Computed values

[r2SCAN+rVV10] polar Pca2_1 Hf0.5Zr0.5O2(001) slab between the Ti faces of two TiN(111) electrodes shorted together, 8 cation planes thick, ordered alloy, rock-salt TiN strained to fit the film, abrupt single-domain model, polarization counted from cubic fluorite, with W in place of all the outermost cations and 1 O added for each outermost cation at its top interface, polarized toward the top interface, planes counted from the interface that the polarization points away from (remark: not checked against measurements): mean net Bader charge on the cations of cation layer 1 = 2.25 e, mean net Bader charge on the cations of cation layer 2 = 2.66 e, mean net Bader charge on the cations of cation layer 3 = 2.67 e, mean net Bader charge on the cations of cation layer 4 = 2.67 e, mean net Bader charge on the cations of cation layer 5 = 2.67 e, mean net Bader charge on the cations of cation layer 6 = 2.67 e
[HSE06 ΔSCF on r2SCAN geometries] HfSiO4 (I41/amd), B on Si's site next to La on Hf's site, charge 0, atom: O with 1 Si at 1.61 Å, 1 Hf at 2.16 Å and 1 La at 2.30 Å, 2.3 Å from the defect (remark: such values missed their lab check): O 1s binding energy shift with respect to the pristine bulk = -0.42 eV
[LDA] scandium-doped ZrO2 in the polar Pca2_1 phase, Sc on 12.5% of cation sites with compensating V_O on 3.12% of O sites, (001) film at 0% biaxial strain, one quasi-random Zr28Sc4O62 cell, single domain, axis 1 the long one and 3 along the polarization as counted from fluorite (remark: not checked against measurements; the polar phase is strongly distorted): elastic constant C11 = 309 GPa, elastic constant C22 = 418 GPa, elastic constant C33 = 420 GPa, elastic constant C23 = 145 GPa, elastic constant C13 = 108 GPa, elastic constant C12 = 146 GPa
[r2SCAN+rVV10//rev-vdW-DF2] SiH3Cl* dissociation to SiH3* + Cl* on the (110) face of Si-terminated Mo3Si carrying 3.7 PF3 per nm², 1.35 nm² cell (remark: the same calculation in rev-vdW-DF2 missed its lab check on clean surfaces' barriers; the layer rearranges into a higher form than its reference, and a lower one may exist): forward barrier Ea,fwd, referenced to the adsorbed reactant = 0.40 eV, reverse activation energy relative to the separately adsorbed products = 0.39 eV, energy of the activated complex relative to the reactant in the gas phase = -0.64 eV, ΔEa,app (covered − clean), with gas-phase reference states = 0.82 eV
[HISS] Si, complex formed by a Si self-interstitial and substitutional Ge (Si_i–Ge_Si), net spin 1 μB at charge +1 and 0 μB at charge 0, in a metastable form at charge +1 (remark: it has rearranged away from the named sites; one charge is never the lowest (negative U)): total mass-weighted distortion ΔQ (+1/0) = 4.38 amu^½ Å, maximum atomic displacement between charge states +1 and 0 = 0.57 Å
[DD-PBE0 + transition-state theory with r2SCAN prefactors] O-vacancy defect in low-density a-InGaZnO4 (5.53 g cm⁻³), 168-atom sample no. 3 (remark: a learned potential made the glass; not checked against measurements; corrected for the glass's own relaxation): common logarithm of the defect's effective diffusion coefficient in cm² s⁻¹, 100 °C, EF = EC, trapping at charge 0 included = -26.9, common logarithm of the defect's effective diffusion coefficient in cm² s⁻¹, 200 °C, EF = EC, trapping at charge 0 included = -21.0, common logarithm of the defect's effective diffusion coefficient in cm² s⁻¹, 300 °C, EF = EC, trapping at charge 0 included = -17.2, common logarithm of the defect's effective diffusion coefficient in cm² s⁻¹, 400 °C, EF = EC, trapping at charge 0 included = -14.5
[r2SCAN] AlAs (F-43m), zinc on the aluminum sublattice at the As-core 90° Shockley partial dislocation, Burgers vector 1/6⟨112⟩, line along ⟨110⟩, glide plane (111), core structure: glide set, with the double-period reconstruction, one defect per 16.1 Å of line (remark: this method missed its lab check in Si; includes the potential of a charged line, which depends on the cell): segregation energy to the dislocation with EF at VBM + 0.78 eV, sign chosen so that positive means attraction = 0.66 eV, segregation energy to the dislocation with EF at VBM + 1.18 eV, sign chosen so that positive means attraction = 0.66 eV
[harmonic transition-state theory on r2SCAN+rVV10//rev-vdW-DF2] dissociation of adsorbed Cp into adsorbed cyclo[CCHCHCHCH] and an adsorbed H atom on the Al-terminated NiAl(100) surface (remark: the same calculation in rev-vdW-DF2 missed its lab check on barriers; a much lower path may exist): log10 k_fwd (s⁻¹) at 200 °C = -2.1, log10 k_fwd (s⁻¹) at 300 °C = 0.6, log10 k_fwd (s⁻¹) at 400 °C = 2.5, base-10 logarithm of the per-site reverse rate constant in s⁻¹ at 300 °C and unit coverages = 0.2
[r2SCAN-D4/SMD//B3LYP-D4] solution-phase (water) cleavage of Si-H in cluster SiH(GeH3)2-H representing SiGe, by H2O aided by H3PO4, 3 further explicit waters, etchant at 1 mol/L, direct path with no adduct (remark: this method missed its lab check; the change with temperature is unreliable): log10 of the reaction rate per bond in 1/s from the Eyring equation at 80 °C with 1 M etchant = -6.5, log10 of the reaction rate per bond in 1/s from the Eyring equation at 160 °C with 1 M etchant = -4.8
[ωB97M-V/SMD//B3LYP-D4] In–As bond cleavage in In(OH)2(H2O)-AsH2 (a cluster model of InAs) by OH⁻ in aqueous solution, 2 further explicit waters, etchant at 1 mol/L, hydrolysis (remark: this method missed its lab check; no saddle was found, so a constrained structure stands in for it; includes the metal's uptake of water; the metal may hold too few waters): Gibbs free energy of the first transition state (In-O bond formation and In-As bond cleavage) relative to the separated reactants at 25 °C = 62.7 kJ mol⁻¹
[r2SCAN+rVV10] wurtzite Al0.86Sc0.14N(0001) capacitor with short-circuited Rh(111) electrodes, 8 cation planes thick, ordered alloy with zigzag chains of the rarer cation, fcc Rh strained to fit the film, abrupt single-domain model (remark: not checked against measurements): out-of-plane polarization at the film center normalized to the bulk value = 100 %
[HSE06 ΔSCF on r2SCAN+rVV10 geometries] bixbyite (Ia-3) In2O3 with a hydroxylated (111) face carrying bridging OH at an areal density of 3.4 nm⁻², In atom (in C2H6InO3; bonded to 2 C, and to 2 O of the surface) of the adsorbed product of the step O-InMe2* + O3 → O-InMe(CH2-OOOH)* (earlier: InMe3 binds at O-H and loses Me as CH4), coverage 0.56 per nm² (remark: not checked against measurements; the product may have lower forms): BE(In 3d5/2) − BE(In 3d5/2, In bonded to 3 C in gaseous InMe3) = -1.24 eV
[HSE06] c-BN, vanadium substituting for B (remark: a charge may not be stable; this method missed its lab check): highest stable charge q = 2 e
[RPBE//r2SCAN+rVV10] β-ZrF4(100), reaction Zr(OH)3* + F* + H2O(g) → Zr(OH)4* + HF(g) at a top Zr atom (originally bonded to 6 F), 1.54 nm² cell (remark: not checked against measurements): reaction energy ΔE for taking up the ligand = 0.61 eV
[r2SCAN on r2SCAN+rVV10 geometries] bare CoSi2(111), ending in a Si-Co-Si trilayer, surface Co atom (bonded to 6 Si, and to O and W of the adsorbate; 0.5 Å below the adsorbate-free surface's top heavy atom) beside reacted WOCl4 (split into Cl2OW (on Co and Si), Cl (on Si) and Cl (on Co and Si)), coverage 0.91 per nm² (remark: other products may be lower): Q_Bader of Co (ground state) = -0.47 e, net Bader charge of the core-ionized cobalt atom, core-hole charge included = -0.31 e
[r2SCAN-D4//ωB97X-D3(BJ)] the gas-phase oxidative addition Rh(acac) + H2S → RhH(acac)(SH), acac: acetylacetonate (remark: the same calculation in ωB97M-V missed its lab check on transition metals' reaction enthalpies; a ground state's spin is unsure): H(products) − H(reactants) at 298 K = -203.6 kJ mol⁻¹